Simulation summary

Hg3BeTe4 (I-42m, no. 121) by r2SCAN+rVV10 → calculated energy gap 0.44 eV